Simulation summary

crystal	symmetry	system	theory	density of states within about 0.4 eV of the Fermi energy [states/eV per atom]
La2Pt8P	Cm	neutral Pt vacancy (site 5 of 5), 33-atom cell	HSE06	0.364